Computed values

r2SCAN+rVV10 run on OH-terminated α-cristobalite SiO2(101) with 4.9 OH nm⁻² as single silanols, reaction O-H* + POCl3 → O-POCl2* + HCl (first ligand exchange), 1.63 nm² cell finished: vacuum-referenced highest occupied level of the unreacted slab = -8.31 eV, energy of the slab's lowest unoccupied state relative to the vacuum level before reaction = -1.59 eV, change in the slab's outward dipole per supercell on going from the initial surface to the saddle point = -0.07 e Å